PET-OMAD-S (machine-learned potential) predicts that GaAl₄As₂N₃ (C2, no. 5) has a formation energy from the elements of -0.73 eV/atom.
MS1 gives TiNb₂Si₂ (P4/mbm, no. 127) a formation energy from the elements of -0.70 eV/atom.
r²SCAN+D3(BJ)+SOC predicts that Sc₄Zr (I4/m, no. 87) has a formation energy from the elements of 0.04 eV/atom.
PET-OMAD-S (machine-learned potential) predicts that Ti₃Ta₆MoW₂ (Immm, no. 71) has a formation energy from the elements of -0.03 eV/atom.